First-principles data

| formula | system | theory | remark | result |
|---|---|---|---|---|
| amorphous In-Zn-O with In:Zn = 1:2 | O atom (bonded to 1 In and 2 Zn at 1.88 to 2.12 Å), defect-free, melt-quenched sample 2 | r2SCAN with semicore states | such values missed their lab check; a learned potential made the glass | C_Q (e²qQ/h) of ¹⁷O 3.74 MHz |
| layered hexagonal GaN co-doped with 12.5 cat% Ca and 12.5 cat% Zr, held flat | zero stress, one Ga₃₆Ca₆Zr₆N₄₈ special quasirandom structure (SQS) | r2SCAN+rVV10 | not checked against measurements | E − E_wz 277.1 meV per formula unit |
| single gas-phase pair of neutral Al and Rh atoms | lowest state found, a positive value means Rh is the positive end of the dipole | scalar-relativistic r2SCAN | - | dipole moment at R = 1.1 Å 3.91 D; dipole moment at R = 1.2 Å 2.24 D; dipole moment at R = 1.3 Å 1.16 D; dipole moment at R = 1.4 Å 0.47 D; dipole moment at R = 1.5 Å 0.13 D; dipole moment at R = 1.6 Å 0.04 D |
| Cl_ad on CoSi₂(111) (Si termination) | most favorable site, 2.0 Cl atoms nm⁻² | rev-vdW-DF2 | - | maximum host-atom displacement Δr_max 0.07 Å; energy penalty for host lattice deformation 0.08 eV |
| the aqueous oxidation of the Si-Si bond of SiH3-SiH3 (a cluster model of silicon) by H2SO5 | 3 further explicit waters, etchant at 1 mol/L, its parts already together, one-step oxidation | LC-ωPBE-D3(BJ)/SMD//B3LYP-D4 | this method missed its lab check; the change with temperature is unreliable | log10 of the per-bond transition state theory rate in s⁻¹ at 80 °C with 1 M preformed etchant complex -11.1; log10 of the per-bond transition state theory rate in s⁻¹ at 130 °C with 1 M preformed etchant complex -9.1 |
| 4H-SiC | O interstitial migration, path: the lowest for long-range travel within one plane, charge -2 | HSE | not checked against measurements | barrier height for migration 3.31 eV; activation volume for migration (positive when the barrier increases with pressure) 1.8 Å³ |
| acidic Si–O hydrolysis (cluster: SiF₃-OSi(OSiH₃)₃, model for: SiO₂, etchant: aq. H₃O⁺) | associative pathway, 3 additional explicit waters, etchant concentration 1 mol/L | r2SCAN-D4/SMD//B3LYP-D4 | this method missed its lab check; probably too high, as the hydronium must stay beside the bond | free energy of the Si–O bond-breaking transition state TS4 relative to the isolated reactants at 25 °C 63.7 kJ mol⁻¹; Gibbs free energy of the product complex relative to the separated reactants at 25 °C 46.3 kJ mol⁻¹ |
| a free-standing (110) film of 8 cation layers cut from polar orthorhombic (Pca21) Hf0.5Zr0.5O2 | polar axis c, Hf and Zr in alternate planes, with 3 HCl taken up on each face per 37 Å² cell | r2SCAN+rVV10 | the same calculation in HSE06 missed its lab check; sensitive to the arrangement of H; the k-mesh can miss a band edge | ionisation energy I from bulk E_v (mean of top and bottom faces) 8.68 eV |